DFT results

intermetallic Cu₂Al₃ (space group #139), (101) surface plane, thickness t = 5.4 Å by DFT (PBEsol) => surface energy 1.34 J/m2
In₂Ga₃P₅ (indium gallium phosphide) (space group #160), Hg_In defect (site 2 of 2), 12.5% Hg doping by DFT (PBEsol) (remark: doubtful: the moment doesn't fit the electron count, so bands are partly filled on this k-mesh) => net spin moment of the cell 0.555 μB, largest spin moment on one atom 0.071 μB
Sb₂Sn₂O₇ (space group #227) by SevenNet-0 (machine-learned potential) => volume 13.6 Å³/atom
CuGaS₂ (copper gallium sulfide) (space group #156) by SevenNet-0 (machine-learned potential) => formation energy -0.51 eV/atom
HfZr₃O₈ (hafnium zirconium oxide) (space group #115), Nb_Zr defect (site 2 of 2), 1 out of 12 by DFT (PBEsol) => lattice constant a 3.578 Å, lattice constant c 10.31 Å, mean distance from the doped site to its 4 nearest neighbours 2.000 Å, change in volume per atom -0.339 %
AlGaAsSb (space group #160), Ga_Sb⁰ defect, 28-atom supercell, elemental reference states by PET-OMat-S (machine-learned potential) => formation energy 1.56 eV
Si₂CGe (space group #31), (100) surface plane, thickness t = 8.5 Å by DFT-LDA (remark: doubtful: it includes the strain energy of another functional's geometry) => surface energy 1.38 J/m2
rock-salt ScN (space group Fm-3m), (001) surface, 15.8 Å film by DFT (PBEsol) (remark: doubtful: it includes the strain energy of another functional's geometry) => surface energy 1.38 J/m2
MgZnSe2 (space group R3m), P substituting for Se (next to 3 Mg and 1 Zn), 7.14% P by DFT (PBEsol) => net spin moment of the cell 0.991 μB, largest spin moment on one atom 0.215 μB
Sr, thin film exposing the (10-10) face, ≈11 Å thick, Sr → Ba substitution at the outermost Sr sites by DFT (PBEsol) => work function 2.42 eV
YMnSi (yttrium manganese silicide) (space group #129), (100) surface plane, thickness t = 9.7 Å by PET-OMat-S (machine-learned potential) => surface energy 1.50 J/m2
InSe (indium selenide) (space group #160), freestanding sheet, N = 3 layers by DFT-LDA => ionization energy 5.69 eV